Calculated properties

monoclinic Fe2SBr2 [P2_1/m, no. 11] | r2SCAN+rVV10 | formation energy -0.61 eV atom⁻¹